First-principles data

1. WSeTe (Pnnm), sheet, 1 layer: rev-vdW-DF2 mean nearest-neighbour (NN) spacing 2.606 Å, vertical distance between the top and bottom atoms 3.795 Å, a 3.414 Å, length of lattice vector b 5.886 Å
2. 4H-zinc monosulfide (P6<sub>3</sub>mc), phosphorus-on-sulfur substitution (PS) (site 2 of 2), sublattice concentration 1/16: PW91 (remark: doubtful: the moment doesn't fit the electron count, so bands are partly filled on this k-mesh) M<sub>tot</sub> per cell 0.556 μB, max. atomic spin moment m<sub>s</sub> 0.104 μB
3. Mn<sub>3</sub>Co<sub>3</sub>AsSb<sub>2</sub> (P-62m): MACE-MPA-0 (machine-learned potential) elastic stiffness constant C<sub>44</sub> 46.52 GPa, ω<sub>max</sub>(Γ) of the simulation cell 271.5 cm-1
4. (0001) dhcp lanthanum metal surface, slab thickness = 15.2 Å: PBE electronic DOS in a window of about ±0.2 eV centered on the Fermi energy 1.700 states/eV per atom
5. ordered Sn<sub>0.5</sub>Ge<sub>0.5</sub> (P3m1), silicon-on-germanium substitution (SiGe) (next to 4 Ge), sublattice concentration 1/12: PBE ΔE<sub>sub</sub> 0.26 eV
6. InAlNSb (P3m1): PBEsol bulk elastic modulus 69 GPa
7. ordered Mo<sub>0.75</sub>W<sub>0.25</sub>Se<sub>0.5</sub>Te<sub>1.5</sub> (Pmm2): rev-vdW-DF2 volume 24.2 Å³/atom
8. SrAg<sub>2</sub>, thin film exposing the (110) face, ca. 8 Å thick, outermost silver exchanged for zinc: r2SCAN WF 3.16 eV